First-principles data

palmierite-type Ba3P2O8, Sc(Ba) center (6-fold site), 16.7% Sc-doped | HSE06 (remark: doubtful: the cells may differ in a second way, such as a distortion that only some of them made, so their differences needn't come from the stated change) | average distance from the dopant site to its 6 nearest neighbors: 2.432 Å
trigonal GeSb4Se4 in P-3m1, trigonal, Al(Ge) center, site fraction 1/4 | r2SCAN+rVV10 (remark: doubtful: the k-mesh, or the interpolation on it, may be too coarse) | average distance from the dopant site to its 6 nearest neighbors: 2.675 Å
trigonal molybdenum nitride MoN in P31c, trigonal, Hf(Mo) center (site 1 of 2), site fraction 1/24 | r²SCAN (remark: doubtful: a reported test of magnetic order or of stability may not show what is said of it) | average distance from the dopant site to its 6 nearest neighbors: 2.191 Å
monoclinic niobium vanadium oxide NbVO5 in C2/m, monoclinic, Mo(Nb) center, site fraction 1/6 | r2SCAN+D3(BJ) | average distance from the dopant site to its 6 nearest neighbors: 1.962 Å | change in average atomic volume: -0.924 %
hexagonal titanium aluminum nitride Ti4AlN3 in P6_3/mmc, hexagonal, Pb(Ti) center (6-fold site), 12.5% Pb-doped | r²SCAN | average distance from the dopant site to its 6 nearest neighbors: 2.908 Å | change in average atomic volume: 13.02 %
rhombohedral manganese hafnium fluoride MnHfF6 in R-3, rhombohedral, Lu(Hf) center, site fraction 1/4 | r²SCAN | average distance from the dopant site to its 6 nearest neighbors: 2.125 Å
rhombohedral tantalum tungsten oxide Ta3WO6 in R3, rhombohedral, Zr(Ta) center (site 3 of 3), site fraction 1/12 | r²SCAN | average distance from the dopant site to its 6 nearest neighbors: 2.140 Å
tetragonal barium cadmium hydride Ba2CdH6 in I4/mmm, tetragonal, Zn(Cd) center, site fraction 1/5 | r²SCAN (remark: doubtful: a label or description may not fit the structure that was computed) | average distance from the dopant site to its 6 nearest neighbors: 1.979 Å